a-In-Zn-O (cation ratio In:Zn = 1:5), Zn atom (bonded to 4 O; 3.76 Å from the defect) at an O vacancy (charge 0; the missing O was bonded to 1 In and 3 Zn; nearest metals In at 2.1 Å, Zn at 2.2 Å, Zn at 2.5 Å, Zn at 2.7 Å and Zn at 3.1 Å); r2SCAN meta-GGA (remark: not checked against measurements; a learned potential made the glass; it may ionize in a larger cell; with the core hole its sign may differ); initial-state Zn 1s core-level binding energy shift relative to the Zn average in the defect-free film 0.37 eV; defect-induced initial-state shift in the Zn 1s binding energy of the same atom 0.23 eV
gaseous GeCl2Br, name: bromodichlorogermyl radical; binary-encounter-Bethe (BEB) theory on G0W0 levels//ωB97X-D3(BJ) (remark: not checked against measurements); σ_ion (total, electron impact, 10 eV) 0.0333 Å²; σ_ion (total, electron impact, 12 eV) 0.370 Å²; σ_ion (total, electron impact, 15 eV) 2.46 Å²; σ_ion (total, electron impact, 20 eV) 6.15 Å²; σ_ion (total, electron impact, 30 eV) 10.8 Å²; σ_ion (total, electron impact, 50 eV) 14.0 Å²
Ga-Gd co-doped h-BN-like AlN (12.5% Ga, 12.5% Gd of cation sites), constrained to be planar, stress-free, one quasi-random Al36Ga6Gd6N48 cell; r2SCAN+rVV10; cell volume per cation 21.75 Å³; c/a axial ratio 1.290
TiN(111) with a complete O monolayer at the would-be N positions and 1/3 ML of H bound to O, N atom (in C8H27HfN4; bonded to 2 C and Hf) of reacted Hf(NMe2)4 (turned into C8H27HfN4 (with H3 from the slab, on O)), coverage 0.62 per nm²; r2SCAN on r2SCAN+rVV10 geometries (remark: an idealized termination; other products may be lower; the hole is probably overscreened in this small cell; a charge-transfer final state, so the main line may lie higher); final-state partial charge on N from Bader analysis, including the charge of the core hole -1.19 e; change in adsorbate Bader electron population from the ground state to the core-hole state (overestimates electron transfer) 0.70